First-principles data

| Crystal | Symmetry | Case | Functional | Result |
|---|---|---|---|---|
| RhNiAg2 | P4/mmm | - | PBEsol | density of states within about 0.2 eV of the Fermi level 1.362 states/eV per atom; mean Fermi velocity 2.692 10⁵ m/s; spin polarisation near the Fermi level -49.87 %; shear modulus (Hill average) 57.80 GPa; Young's modulus (Hill average) 155.9 GPa; elastic constant C11 275.5 GPa |
| Ga | Cmce, No. 64 | pressure: 10 GPa | PBE | density of states within about 0.2 eV of the Fermi level 0.177 states/eV per atom; mean Fermi velocity 8.483 10⁵ m/s |